DFT results

Formula, System, Theory, Remark, std. dev. over atoms of the initial-state In 3d BE shift [eV]
Al₂O₃/cation-terminated In₀.₅Ga₀.₅As(001), mean line of the regular In atoms inside the In0.5Ga0.5As in a stack, PBEsol on HSE06 geometries, one small model of the interface; the alloy is an ordered stand-in, 0.03